HSE06 gives B3P2Bi (space group P3m1) a calculated band-gap energy of 0.0 eV. PET-OMat-S (machine-learned potential) gives TiZn<sub>2</sub>Se<sub>2</sub>S<sub>2</sub> (space group Fmm2) (remark: without LO-TO splitting) a highest optical phonon frequency at Γ of 399 1/cm. PET-OMat-S+D3(BJ) (machine-learned potential) gives AgGaP2S6 (space group C2) an E<sub>form</sub> of -0.4 eV/atom. HSE06 predicts that Cr<sub>3</sub>Sr<sub>2</sub>As<sub>2</sub>O<sub>2</sub> (space group I-4m2) has a cell volume per atom of 17 Å^3/atom.